{"compound": "bare Cu(111)", "system": "surface Cu atom (bonded to 9 Cu, and to Al of the adsorbate; level with the adsorbate-free surface's top heavy atom; one of 2 alike) beside the adsorbed product of the step AlHMe2 → AlMe2* + H*, coverage 1.14 per nm²", "method": "r2SCAN ΔSCF on r2SCAN+rVV10 geometries", "remark": "its lab check passed, but had no case like this; the product may have lower forms", "binding energy of the Cu 2p3/2 photoemission line (zero at the Fermi level, calibrated using one measured line) [eV]": 932.69, "Cu 2p3/2 binding energy shift relative to the substrate peak [eV]": -0.12, "initial-state Cu 2p3/2 chemical shift referenced to the substrate signal [eV]": -0.20, "final-state component of the Cu 2p3/2 CLS (referenced to the substrate line) [eV]": 0.08}